When a (010)-oriented film of CoNiSi2 (≈12-Å-thick layer with the outermost Co substituted by Pt, indices in the ordered crystal's lattice basis) is calculated with DFT-PBE, the density of states within about 0.2 eV of the Fermi level is 0.439 states/eV per atom.
We ran DFT-PBEsol on the (0 0 1) face of YP (Fm-3m, cubic) (14.0 Å slab) and found that its density of states within about 0.2 eV of the Fermi level is 0.103 states/eV per atom.
We ran WC on TiS2 (P-3m1, trigonal) (remark: doubtful) and found that its density of states within about 0.2 eV of the Fermi level is 0.193 states/eV per atom.
We ran DFT-r2SCAN on the (0 1 0) face of Ti3MoN2 (Imm2, orthorhombic) (4.2 Å slab) and found that its density of states within about 0.2 eV of the Fermi level is 0.887 states/eV per atom.
We ran DFT-r2SCAN on the (11-20) face of BaSn5 (P6/mmm, hexagonal) (10.7 Å slab) (remark: doubtful) and found that its density of states within about 0.2 eV of the Fermi level is 0.389 states/eV per atom.
We ran DFT-r2SCAN on the (110) surface of NiH (Fm-3m) (3.9 Å film) and found that its density of states within about 0.2 eV of the Fermi level is 0.922 states/eV per atom.
When the (10-10) face of Pd5Ni (P-3m1, trigonal) (9.6 Å slab) is calculated with DFT-r2SCAN, the density of states within about 0.2 eV of the Fermi level is 1.046 states/eV per atom, the spin polarisation near the Fermi level is -59.28 % and the largest spin moment on one atom is 1.235 μB.
We ran DFT (LDA) on the (0 1 0) face of ZrTaN2 (C2/m, monoclinic) (7.6 Å slab) and found that its density of states within about 0.2 eV of the Fermi level is 0.561 states/eV per atom.
We ran DFT (LDA) on the (1 0 0) face of TiSe (Pnma, orthorhombic) (6.4 Å slab) (remark: doubtful: the cells may differ in a second way, such as a distortion that only some of them made, so their differences needn't come from the stated change) and found that its density of states within about 0.2 eV of the Fermi level is 0.910 states/eV per atom.
When the (100) surface of RuCoGeSi (P21) (13.9 Å film) is calculated with DFT-r2SCAN, the density of states within about 0.2 eV of the Fermi level is 0.380 states/eV per atom, the spin polarisation near the Fermi level is -3.90 % and the largest spin moment on one atom is 1.021 μB.
When the (0 0 1) face of Co (Fm-3m, cubic) (5.2 Å slab) is calculated with DFT-PBEsol, the density of states within about 0.2 eV of the Fermi level is 1.491 states/eV per atom, the spin polarisation near the Fermi level is -78.88 % and the largest spin moment on one atom is 1.857 μB.
When the (010) surface of Ta2NbC3 (Immm) (4.5 Å film) is calculated with DFT (LDA), the density of states within about 0.2 eV of the Fermi level is 0.379 states/eV per atom.
We ran DFT (LDA) on the (0001) face of 2H-Ag (4.8 Å slab) and found that its density of states within about 0.2 eV of the Fermi level is 0.308 states/eV per atom.
We ran optB88-vdW on the (11-20) face of NbS (P-6m2, hexagonal) (6.5 Å slab) and found that its density of states within about 0.2 eV of the Fermi level is 0.765 states/eV per atom.
We ran r2SCAN+rVV10 on the (11-20) face of WC-type NbN (P-6m2, hexagonal) (8.8 Å slab) and found that its density of states within about 0.2 eV of the Fermi level is 0.531 states/eV per atom.
We ran DFT (LDA) on MoRu3 (P6_3/mmc, hexagonal) and found that its density of states within about 0.2 eV of the Fermi level is 0.952 states/eV per atom.
We ran DFT (LDA) on a (110) film of YCu (about 7 Å thick) and found that its density of states within about 0.2 eV of the Fermi level is 0.920 states/eV per atom.
We ran PBEsol+D3(BJ) on Li2Ga (Cmcm, orthorhombic) and found that its density of states within about 0.2 eV of the Fermi level is 0.233 states/eV per atom.
When the (11-20) face of PdAgCuIn (P3m1, trigonal) (9.1 Å slab) is calculated with PW91 (remark: doubtful), the density of states within about 0.2 eV of the Fermi level is 0.468 states/eV per atom.
We ran WC on the (1 0 0) face of LaRh2As2 (P4/nmm, tetragonal) (8.7 Å slab) and found that its density of states within about 0.2 eV of the Fermi level is 0.535 states/eV per atom.
When the (11-20) face of ZrTiVN3 (P3m1, trigonal) (6.1 Å slab) is calculated with DFT-PBE, the density of states within about 0.2 eV of the Fermi level is 0.510 states/eV per atom.
We ran PW91 on the (0 0 1) face of B33 ZrNi (Cmcm, orthorhombic) (12.2 Å slab) and found that its density of states within about 0.2 eV of the Fermi level is 0.847 states/eV per atom.
When a freestanding sheet of FeSe (P4/nmm, tetragonal) (3 ML) is calculated with rev-vdW-DF2 (remark: doubtful), the density of states within about 0.2 eV of the Fermi level is 0.743 states/eV per atom.
We ran DFT-PBEsol on LuNiZnIn (F-43m, cubic) and found that its density of states within about 0.2 eV of the Fermi level is 0.466 states/eV per atom, its mean Fermi velocity is 5.139 10⁵ m/s, its shear modulus (Hill average) is 40.65 GPa, its Young's modulus (Hill average) is 107.8 GPa, its elastic constant C11 is 134.0 GPa and its elastic constant C12 is 88.07 GPa.